Mn12Mg2As7 [No. 6] was studied in r²SCAN, where its heat of formation equals -0.36 eV atom⁻¹.